First-principles data

With DFT (r2SCAN), we obtain for Ca2YAg2Al7 in R-3m an absorption cross section per unit volume of a small sphere in water from 400 to 700 nm of 13 μm²/μm³ and an absorption cross section per unit volume of a small sphere in water from 700 to 1350 nm of 5.4 μm²/μm³.
With DFT (r2SCAN), we obtain for HfSi₂Zr in Pmc2₁ an absorption cross section per unit volume of a small sphere in water from 400 to 700 nm of 14 μm²/μm³ and an absorption cross section per unit volume of a small sphere in water from 700 to 1350 nm of 4.8 μm²/μm³.
Calculations on MoNiIr in Imm2 with DFT (r2SCAN) yield an absorption cross section per unit volume of a small sphere in water from 400 to 700 nm of 7.8 μm²/μm³ and an absorption cross section per unit volume of a small sphere in water from 700 to 1350 nm of 2.8 μm²/μm³.
With DFT (r2SCAN), we obtain for MnFeNiSi in F-43m an absorption cross section per unit volume of a small sphere in water from 400 to 700 nm of 12 μm²/μm³ and an absorption cross section per unit volume of a small sphere in water from 700 to 1350 nm of 6.0 μm²/μm³.
With DFT (r2SCAN), we obtain for Ga₂Mg₅Rh₄ in P1̄ an absorption cross section per unit volume of a small sphere in water from 400 to 700 nm of 19 μm²/μm³ and an absorption cross section per unit volume of a small sphere in water from 700 to 1350 nm of 5.4 μm²/μm³.
Calculations on Fe₂NiO₉Sr₃ in P3̄m1 with r²SCAN+U yield an absorption cross section per unit volume of a small sphere in water from 400 to 700 nm of 18 μm²/μm³ and an absorption cross section per unit volume of a small sphere in water from 700 to 1350 nm of 18 μm²/μm³.
Calculations on LaNi2Sn2 in P21/m with DFT (r2SCAN) yield an absorption cross section per unit volume of a small sphere in water from 400 to 700 nm of 19 μm²/μm³ and an absorption cross section per unit volume of a small sphere in water from 700 to 1350 nm of 8.0 μm²/μm³.
With DFT (r2SCAN), we obtain for BiIn₄Sn₂ in R3̄m an absorption cross section per unit volume of a small sphere in water from 400 to 700 nm of 5.1 μm²/μm³ and an absorption cross section per unit volume of a small sphere in water from 700 to 1350 nm of 1.2 μm²/μm³.
With DFT (r2SCAN), we obtain for Ni13Ga9 in C2/m an absorption cross section per unit volume of a small sphere in water from 400 to 700 nm of 24 μm²/μm³ and an absorption cross section per unit volume of a small sphere in water from 700 to 1350 nm of 4.7 μm²/μm³.
Calculations on SbZr in P6₃/mmc with r²SCAN+rVV10 yield an absorption cross section per unit volume of a small sphere in water from 400 to 700 nm of 14 μm²/μm³ and an absorption cross section per unit volume of a small sphere in water from 700 to 1350 nm of 7.3 μm²/μm³.
With DFT (r2SCAN), we obtain for Sc2ZrRu3 in P-3m1 an absorption cross section per unit volume of a small sphere in water from 400 to 700 nm of 12 μm²/μm³ and an absorption cross section per unit volume of a small sphere in water from 700 to 1350 nm of 9.0 μm²/μm³.
Calculations on Au₅Ga in P2₁/m with DFT (r2SCAN) yield an absorption cross section per unit volume of a small sphere in water from 400 to 700 nm of 23 μm²/μm³ and an absorption cross section per unit volume of a small sphere in water from 700 to 1350 nm of 2.4 μm²/μm³.
Calculations on AgRh₄Sn₃Sr₂ in P4̄m2 with DFT (r2SCAN) yield an absorption cross section per unit volume of a small sphere in water from 400 to 700 nm of 22 μm²/μm³ and an absorption cross section per unit volume of a small sphere in water from 700 to 1350 nm of 6.0 μm²/μm³.
With DFT (r2SCAN), we obtain for Ag₃O₁₂Pd₄Y in Im3̄ an absorption cross section per unit volume of a small sphere in water from 400 to 700 nm of 17 μm²/μm³ and an absorption cross section per unit volume of a small sphere in water from 700 to 1350 nm of 9.7 μm²/μm³.
Calculations on NiScTi in Pnma with DFT (r2SCAN) yield an absorption cross section per unit volume of a small sphere in water from 400 to 700 nm of 13 μm²/μm³ and an absorption cross section per unit volume of a small sphere in water from 700 to 1350 nm of 4.9 μm²/μm³.
With DFT (r2SCAN), we obtain for Lu4NiGa12 in Im-3m an absorption cross section per unit volume of a small sphere in water from 400 to 700 nm of 10 μm²/μm³ and an absorption cross section per unit volume of a small sphere in water from 700 to 1350 nm of 3.2 μm²/μm³.
Calculations on MgAu2Zn5 in Immm with DFT (r2SCAN) yield an absorption cross section per unit volume of a small sphere in water from 400 to 700 nm of 11 μm²/μm³ and an absorption cross section per unit volume of a small sphere in water from 700 to 1350 nm of 2.5 μm²/μm³.
With DFT (r2SCAN), we obtain for Cu₃Pd₂Y₂ in C2/m an absorption cross section per unit volume of a small sphere in water from 400 to 700 nm of 22 μm²/μm³ and an absorption cross section per unit volume of a small sphere in water from 700 to 1350 nm of 4.6 μm²/μm³.
Calculations on La2Pd3ZnSb4 in P-4m2 with DFT (r2SCAN) yield an absorption cross section per unit volume of a small sphere in water from 400 to 700 nm of 15 μm²/μm³ and an absorption cross section per unit volume of a small sphere in water from 700 to 1350 nm of 6.1 μm²/μm³.
With DFT (r2SCAN), we obtain for Ca₂Ge₄Ni₃Ru in P4̄m2 an absorption cross section per unit volume of a small sphere in water from 400 to 700 nm of 24 μm²/μm³ and an absorption cross section per unit volume of a small sphere in water from 700 to 1350 nm of 4.5 μm²/μm³.
Calculations on Ca₄CuRh in C2/c with DFT (r2SCAN) yield an absorption cross section per unit volume of a small sphere in water from 400 to 700 nm of 37 μm²/μm³ and an absorption cross section per unit volume of a small sphere in water from 700 to 1350 nm of 6.4 μm²/μm³.
Calculations on AgBi₄La₂ in P4̄m2 with r²SCAN+rVV10 yield an absorption cross section per unit volume of a small sphere in water from 400 to 700 nm of 16 μm²/μm³ and an absorption cross section per unit volume of a small sphere in water from 700 to 1350 nm of 8.2 μm²/μm³.
Calculations on Cu₃Hf₅ in P4/mmm with DFT (r2SCAN) yield an absorption cross section per unit volume of a small sphere in water from 400 to 700 nm of 14 μm²/μm³ and an absorption cross section per unit volume of a small sphere in water from 700 to 1350 nm of 5.8 μm²/μm³.
With r²SCAN+rVV10, we obtain for AsLa₄SiTe₂ in P2/m an absorption cross section per unit volume of a small sphere in water from 400 to 700 nm of 11 μm²/μm³ and an absorption cross section per unit volume of a small sphere in water from 700 to 1350 nm of 6.0 μm²/μm³.
With DFT (r2SCAN), we obtain for tetragonal BaNi₂P₄ an absorption cross section per unit volume of a small sphere in water from 400 to 700 nm of 16 μm²/μm³ and an absorption cross section per unit volume of a small sphere in water from 700 to 1350 nm of 8.6 μm²/μm³.
Calculations on IrNiRuTa in Pmmm with DFT (r2SCAN) yield an absorption cross section per unit volume of a small sphere in water from 400 to 700 nm of 6.8 μm²/μm³ and an absorption cross section per unit volume of a small sphere in water from 700 to 1350 nm of 3.4 μm²/μm³.
With r²SCAN+rVV10, we obtain for As₃Se₂TeY₆ in C2/m an absorption cross section per unit volume of a small sphere in water from 400 to 700 nm of 8.6 μm²/μm³ and an absorption cross section per unit volume of a small sphere in water from 700 to 1350 nm of 24 μm²/μm³.
With DFT (r2SCAN), we obtain for GaIr₄Sc₂Si₃ in P4̄m2 an absorption cross section per unit volume of a small sphere in water from 400 to 700 nm of 14 μm²/μm³ and an absorption cross section per unit volume of a small sphere in water from 700 to 1350 nm of 5.9 μm²/μm³.
With DFT (r2SCAN), we obtain for Ge₃IrSc₃ in Cmcm an absorption cross section per unit volume of a small sphere in water from 400 to 700 nm of 14 μm²/μm³ and an absorption cross section per unit volume of a small sphere in water from 700 to 1350 nm of 5.9 μm²/μm³.
Calculations on AuCu₅Zn₄ in P4/mmm with DFT (r2SCAN) yield an absorption cross section per unit volume of a small sphere in water from 400 to 700 nm of 28 μm²/μm³ and an absorption cross section per unit volume of a small sphere in water from 700 to 1350 nm of 1.0 μm²/μm³.
With DFT (r2SCAN), we obtain for TiRhIr6 in Fm-3m an absorption cross section per unit volume of a small sphere in water from 400 to 700 nm of 7.8 μm²/μm³ and an absorption cross section per unit volume of a small sphere in water from 700 to 1350 nm of 2.5 μm²/μm³.
With DFT (r2SCAN), we obtain for Ca2Cu3Si in Cm an absorption cross section per unit volume of a small sphere in water from 400 to 700 nm of 20 μm²/μm³ and an absorption cross section per unit volume of a small sphere in water from 700 to 1350 nm of 4.9 μm²/μm³.